DFT results

Formula & Symmetry & System & Functional & Result \\
\hline
MgBe2P2 & P-3m1 & -2.4% uniaxial strain along [11-20] & LDA & lowest ω$_{opt}$(Γ) (< 0 if imaginary) 162.2 cm⁻¹; mean high-frequency relative permittivity 9.721; static refractive index n(0) averaged over directions 3.118 \\
AlWMo & I4mm & - & PET-OMat-S (machine-learned potential) & lowest ω$_{opt}$(Γ) (< 0 if imaginary) 161.6 cm⁻¹ \\
Mg4SiGe & R-3m & -0.8% biaxial strain in the (0001) plane & PET-MAD-S 1.6 (machine-learned potential) & lowest ω$_{opt}$(Γ) (< 0 if imaginary) 116.5 cm⁻¹ \\
ordered Sc$_{0.5}$In$_{0.5}$N & R$\bar{3}$m & under biaxial strain of +1.5% in the (0001) plane, other dimensions fixed & AM05 & lowest ω$_{opt}$(Γ) (< 0 if imaginary) 128.5 cm⁻¹ \\
ordered CdS$_{0.5}$Se$_{0.5}$ & P3m1 & - & GGA-PBEsol & lowest ω$_{opt}$(Γ) (< 0 if imaginary) 36.95 cm⁻¹ \\
PbBeS$_{2}$ & R$\bar{3}$m & - & SevenNet-l3i5 (machine-learned potential) & lowest ω$_{opt}$(Γ) (< 0 if imaginary) -288.2 cm⁻¹ \\
ordered Ba$_{0.5}$Sr$_{0.5}$TiO$_{3}$ & P4/mmm & - & GGA-PBEsol & lowest ω$_{opt}$(Γ) (< 0 if imaginary) -142.2 cm⁻¹ \\
KAu$_{2}$Br$_{3}$ & Cmcm & - & PET-OMAD-S (machine-learned potential) & lowest ω$_{opt}$(Γ) (< 0 if imaginary) -38.04 cm⁻¹ \\